Calculated properties

With PBEsol+D3(BJ), we obtain for a two-dimensional crystal of BSb a VBM depth below vacuum of 4.56 eV.
Calculations on a two-dimensional crystal of In5GaSe6 (both in-plane lattice constants changed by +2.4%) with GGA-PBE yield a VBM depth below vacuum of 5.83 eV.
Calculations on a two-dimensional crystal of InSb3Te6 (in the BiSb3Te6 lattice) with GGA-PBE (remark: doubtful) yield a VBM depth below vacuum of 5.14 eV.
Calculations on a two-dimensional crystal of InS with DFT-LDA yield a VBM depth below vacuum of 5.92 eV.
Calculations on a two-dimensional crystal of CdGeSe2 with GGA-PBEsol (remark: doubtful) yield a VBM depth below vacuum of 5.81 eV.
With vdW-DF2, we obtain for a two-dimensional crystal of PbS a VBM depth below vacuum of 4.70 eV.
Calculations on a sheet of GeSb2Se2Te2 (+1.5% uniaxial strain along a shortest lattice vector) with WC (remark: doubtful) yield a VBM depth below vacuum of 5.82 eV.
With WC, we obtain for a two-dimensional crystal of WSeTe (both in-plane lattice constants changed by -2.4%) a VBM depth below vacuum of 4.69 eV.
Calculations on a sheet of WMoO6 with GGA-PBE (remark: doubtful) yield a VBM depth below vacuum of 8.75 eV.
Calculations on a two-dimensional crystal of ordered W0.5Mo0.5Se2 (both in-plane lattice constants changed by +1%) with PW91 yield a VBM depth below vacuum of 5.31 eV.
Calculations on a sheet of CaH4ZnO4 (+1% biaxial strain in its plane) with HSE06@PBE yield a VBM depth below vacuum of 5.97 eV.
With BLYP, we obtain for a two-dimensional crystal of Hf2PtS5Se (uniaxial strain of +2% in the sheet plane, transverse to the shortest primitive vector) (remark: doubtful) a VBM depth below vacuum of 5.71 eV.
With HSE06 hybrid DFT, we obtain for a sheet of TiCl3 a VBM depth below vacuum of 6.94 eV.
With GGA-PBE, we obtain for a two-dimensional crystal of ordered In0.5Ga0.5Se (both in-plane lattice constants changed by +4.8%) a VBM depth below vacuum of 5.71 eV.
Calculations on a sheet of Bi2As2SeTe5 with DFT-LDA (remark: doubtful) yield a VBM depth below vacuum of 5.03 eV.
With rev-vdW-DF2, we obtain for a two-dimensional crystal of ordered Cd0.5Zn0.5I2 a VBM depth below vacuum of 6.39 eV.
Calculations on a two-dimensional crystal of Al2S2Se with GGA-PBEsol yield a VBM depth below vacuum of 4.08 eV.
Calculations on a two-dimensional crystal of MnBiSbTe4 (both in-plane lattice constants changed by +1.2%) with GGA-PBE yield a VBM depth below vacuum of 4.66 eV.
Calculations on a two-dimensional crystal of ordered In0.5Ga0.5S0.5Se0.5 (uniaxial strain of +4.8% in the sheet plane, transverse to the shortest primitive vector) with GGA-PBE (remark: doubtful) yield a VBM depth below vacuum of 6.10 eV.
Calculations on a sheet of Ga2Sb4Te9 with HSEsol (remark: doubtful: the step to a band edge, which was taken from another method's bands, may not hold here) yield a VBM depth below vacuum of 4.93 eV.
With GGA-PBEsol, we obtain for a sheet of PbSnI6 a VBM depth below vacuum of 6.16 eV.
With GGA-PBE, we obtain for a two-dimensional crystal of BiSb5Te9 (uniaxial strain of +2% in the sheet plane, transverse to the shortest primitive vector) a VBM depth below vacuum of 5.11 eV.
With HSE06@PBE, we obtain for a two-dimensional crystal of ordered InTa0.5Nb0.5P2I2 (remark: doubtful) a VBM depth below vacuum of 5.90 eV.
Calculations on a two-dimensional crystal of ordered Hf0.5Zr0.5NBr (+6% in-plane uniaxial strain perpendicular to the shortest lattice vector, other dimensions fixed) with DFT-LDA yield a VBM depth below vacuum of 6.55 eV.